Calculated properties

Pt1 Ru9 [#187] was studied in LDA, where its density of states within about 0.2 eV of the Fermi level equals 0.869 states/eV per atom.

α-iron was studied in PBE, where its density of states within about 0.2 eV of the Fermi level equals 0.969 states/eV per atom, its mean Fermi velocity equals 3.949 10⁵ m/s, its spin polarisation near the Fermi level equals 45.92 %, its shear modulus (Hill average) equals 82.32 GPa, its Young's modulus (Hill average) equals 215.4 GPa and its elastic constant C11 equals 273.1 GPa. Experiment gives Fe (Im-3m) a shear modulus of 80 GPa (average value for common material), a Young's modulus of 211.4 GPa (293 K, soft) and a C11 of 241 GPa (α, 298 K).

Within r2SCAN, As2 Mg3 P2 Sb2 [#35] (uniaxial [010] strain of +1%, laterally clamped) is found to have a density of states within about 0.2 eV of the Fermi level of 0.222 states/eV per atom, an energy relative to the unstrained cell of 0.453 meV/atom and a uniaxial stress, positive in tension of 0.634 GPa.

Cd1 Cu1 I1 P1 [#25] (at p = 1 GPa) was studied in TPSS, where its density of states within about 0.2 eV of the Fermi level equals 0.447 states/eV per atom and its mean Fermi velocity equals 4.334 10⁵ m/s.

S [Pm-3m] was studied in revPBE+D3(BJ), where its density of states within about 0.2 eV of the Fermi level equals 0.438 states/eV per atom and its elastic constant C44 equals 9.70 GPa.

Within PBEsol, SnSi3CGe3 [Cm] (+1.5% biaxial strain in the (010) plane) is found to have a density of states within about 0.2 eV of the Fermi level of 0.193 states/eV per atom, an energy relative to the unstrained cell of 4.133 meV/atom and a mean in-plane stress, positive in tension of 2.294 GPa.

Se1 Te1 Zr1 [#156] (lattice parameters set to PtSeTe values) was studied in vdW-DF-C09 (remark: doubtful: the average over energy may be far from the value at the Fermi level itself, and can even change the other way), where its density of states within about 0.2 eV of the Fermi level equals 0.296 states/eV per atom.

La2 Ni1 Se6 Si1 [#123] (at p = 5 GPa) was studied in r2SCAN, where its density of states within about 0.2 eV of the Fermi level equals 0.367 states/eV per atom.

Within LAK, Nb3Mo3C4 [P4mm] (at 2.5 GPa) is found to have a density of states within about 0.2 eV of the Fermi level of 0.445 states/eV per atom.

Ba2 O6 Pb1 Ti1 [#123] was studied in PBE (remark: doubtful), where its density of states within about 0.2 eV of the Fermi level equals 0.024 states/eV per atom.

Within r2SCAN, Mn3 Tl1 Zn2 [#123] is found to have a density of states within about 0.2 eV of the Fermi level of 0.454 states/eV per atom, a spin polarisation near the Fermi level of -43.45 % and a largest spin moment on one atom of 3.853 μB.

ordered PdGe0.25Si0.75 [#6] (lattice parameters set to Ni4GeSi3 values) was studied in PBE, where its density of states within about 0.2 eV of the Fermi level equals 0.204 states/eV per atom.

C1 Ge7 [#8] was studied in GFN1-xTB (tight binding), where its density of states within about 0.2 eV of the Fermi level equals 0.073 states/eV per atom.

Cu4 Nb2 Ta1 Ti1 [#99] (at p = 16 GPa) was studied in vdW-DF2, where its density of states within about 0.2 eV of the Fermi level equals 0.860 states/eV per atom.

Re1 S2 Se2 Sn1 [#187] was studied in r²SCAN+rVV10, where its density of states within about 0.2 eV of the Fermi level equals 0.436 states/eV per atom.

Within WC, body-centered cubic sodium is found to have a density of states within about 0.2 eV of the Fermi level of 0.466 states/eV per atom, a mean Fermi velocity of 10.61 10⁵ m/s, a Drude plasma energy (mean over directions) of 5.946 eV and a resistivity times mean free path, ρλ (mean over directions) of 14.25 10⁻¹⁶ Ω m². In experiments on it, the plasma energy is 5.71 eV (bcc, optical).